Calculated properties

clean Pt(111) surface versus an a-SiO2 surface with 4.1 OH groups per nm², initial uptake of tricarbonyl(trimethylenemethane)ruthenium after the inhibitor acetylacetone (enol) (100 Pa; a layer with a one-molecule gap in each cell wherever it stays), 10 Pa precursor partial pressure | transition-state theory on rev-vdW-DF2//r²SCAN+rVV10 (no better than guessing on published processes) (remark: this method missed its lab check on sticking probabilities; first steps on ideal surfaces, not a film's selectivity; one patch of a glass that a learned potential made; the reference surface relaxed to a lower form; the slab has a lower form; this approach missed its lab check on selectivity; uptake on Pt(111) may be too high) | log10 of the uptake rate ratio of Pt(111) to SiO2 at 150 °C: 8.7